Simulation summary

Compound; System; Theory; Result
gaseous B(OEt)3; -; PBE0-D3(BJ); "B-O bond length (central atom to ligand) 1.364 Å; IAO charge on the central B 0.67 e; atoms-in-molecules (AIM) charge of the central B atom 2.38 e"
the first transition state in the aqueous cleavage of the B-O bond of B(OH)2-OSi(OH)3 (a cluster model of borosilicate glass) by acid hydrolysis with H3O⁺; "no further explicit waters, etchant at 1 mol/L, associative path; at this point: B-O forms"; B3LYP-D4/C-PCM; "B–O distance to the leaving group 1.493 Å; imaginary-mode frequency ν_i (magnitude) 237 cm⁻¹; forming B–O bond distance 1.974 Å; angle between the incoming and leaving groups at the reaction center 94 °"
first intermediate in the aqueous cleavage of the B-O bond of BF2-OSi(OH)3 (a cluster model of borosilicate glass) by H3PO4; "3 further explicit waters, etchant at 1 mol/L, associative path; at this point: adduct"; B3LYP-D4/C-PCM; B–O distance to the leaving group 1.431 Å
second transition state in the aqueous cleavage of the B-O bond of B(OH)2-OSi(OH)3 (a cluster model of borosilicate glass) by OH⁻; "3 further explicit waters, etchant at 1 mol/L, associative path; at this point: B-O breaks"; B3LYP-D4/C-PCM; "B–O distance to the leaving group 2.107 Å; imaginary-mode frequency ν_i (magnitude) 202 cm⁻¹"
second intermediate along the pathway by which HF breaks the B–O bond of B(OH)2-OB(OH)2 (a cluster representing B2O3) in water; "3 further explicit waters, etchant at 1 mol/L, associative path; at this point: adduct"; B3LYP-D4/C-PCM; "B–O distance to the leaving group 1.647 Å; B–F distance to the incoming group 1.400 Å; angle between the newly formed bond and the leaving-group bond 102 °"
gaseous BOF2⁻; singlet, anion of: difluorooxoboron; ωB97X-D3(BJ); "distance between B and O 1.274 Å; centre-to-ligand B–F distance 1.406 Å; bond angle ∠(F–B–F) 106 °; angle subtended at B by F and O 127 °"
second transition state in the aqueous cleavage of the B-O bond of B(OH)2-OSi(OH)3 (a cluster model of borosilicate glass) by HF2⁻; "3 further explicit waters, etchant at 1 mol/L, associative path; at this point: H transfer"; B3LYP-D4/C-PCM; "B–O distance to the leaving group 1.442 Å; imaginary-mode frequency ν_i (magnitude) 452 cm⁻¹"
first transition state in the aqueous cleavage of the B-O bond of B(OH)2-OSi(OH)3 (a cluster model of borosilicate glass) by NH2O⁻; "3 further explicit waters, etchant at 1 mol/L, associative path; at this point: B-O forms"; B3LYP-D4/C-PCM; "B–O distance to the leaving group 1.390 Å; imaginary-mode frequency ν_i (magnitude) 157 cm⁻¹; forming B–O bond distance 2.171 Å; angle between the incoming and leaving groups at the reaction center 100 °"
the transition state in the aqueous cleavage of the B-O bond of [BF3-OH]⁻ by HF with H3O⁺; "3 further explicit waters, etchant at 1 mol/L, its parts already together, direct path with no adduct; at this point: B-F forms, B-O breaks and H transfer"; B3LYP-D4/C-PCM; "B–O distance to the leaving group 2.487 Å; imaginary-mode frequency ν_i (magnitude) 150 cm⁻¹; forming B–F bond distance 2.360 Å; angle between the incoming and leaving groups at the reaction center 173 °"
the intermediate in the aqueous cleavage of the B-O bond of [B(OH)2F-OSiH3]⁻ (a cluster model of borosilicate glass) by water (helped by H3PO4); "3 further explicit waters, etchant at 1 mol/L, dissociative path; at this point: with the bond broken and nothing in its place"; B3LYP-D4/C-PCM; B–O distance to the leaving group 4.581 Å
second intermediate in the aqueous cleavage of the B-O bond of BF2-OSi(OH)3 (a cluster model of borosilicate glass) by acid hydrolysis with H3O⁺; "3 further explicit waters, etchant at 1 mol/L, associative path; at this point: adduct"; B3LYP-D4/C-PCM; B–O distance to the leaving group 1.526 Å
third transition state in the aqueous cleavage of the B-O bond of B(OH)2-OSi(OH)3 (a cluster model of borosilicate glass) by HF with H3PO4; "3 further explicit waters, etchant at 1 mol/L, its parts already together, associative path; at this point: B-O breaks"; B3LYP-D4/C-PCM; "B–O distance to the leaving group 1.913 Å; imaginary-mode frequency ν_i (magnitude) 202 cm⁻¹"